NH4Zn(NH3)PO4 (P21/c); r2SCAN+rVV10; N–H nearest-neighbor distance: 1.02 Å; P–O nearest-neighbor distance: 1.53 Å; Zn–O nearest-neighbor distance: 1.91 Å
monoclinic Zr4Ti2C3S3 (No. 15); r²SCAN; Ti–C nearest-neighbor distance: 2.19 Å; Zr–C nearest-neighbor distance: 2.29 Å; Ti–S nearest-neighbor distance: 2.62 Å
monoclinic RbK3Th2Te6 (No. 12); r2SCAN+rVV10; Th–Te nearest-neighbor distance: 2.97 Å; K–Te nearest-neighbor distance: 3.36 Å; Rb–Te nearest-neighbor distance: 3.51 Å
monoclinic Bi2NiTcO6 (No. 14); r2SCAN+U; Tc–O nearest-neighbor distance: 2.02 Å; Ni–O nearest-neighbor distance: 2.08 Å; Bi–O nearest-neighbor distance: 2.25 Å
rhombohedral Y4Ag2ZnAl (No. 166); r²SCAN; Y–Zn nearest-neighbor distance: 3.07 Å; Y–Ag nearest-neighbor distance: 3.10 Å; Y–Al nearest-neighbor distance: 3.15 Å
orthorhombic Sc4MnAl3 (No. 47); r²SCAN; Sc–Mn nearest-neighbor distance: 2.90 Å; Sc–Al nearest-neighbor distance: 2.91 Å
triclinic C15H5NO9Ru3S (No. 2); r2SCAN+rVV10; H–C nearest-neighbor distance: 1.08 Å; C–O nearest-neighbor distance: 1.14 Å; distance between nearest carbon atoms: 1.39 Å; N–C nearest-neighbor distance: 1.41 Å; Ru–C nearest-neighbor distance: 1.88 Å; Ru–S nearest-neighbor distance: 2.38 Å
rhombohedral Na2MgSnBr6 (No. 146); r2SCAN+rVV10; Mg–Br nearest-neighbor distance: 2.65 Å; Na–Br nearest-neighbor distance: 2.87 Å; Sn–Br nearest-neighbor distance: 2.91 Å